Ru substituting for Al at the Σ5 (310)[001] symmetric tilt grain boundary in IrAl with the CsCl structure, 1 solute atom per 0.85 nm² / r2SCAN (remark: not checked against measurements) / segregation energy at the most stable site, relative to a substitutional site in bulk IrAl (negative = favorable segregation) -1.62 eV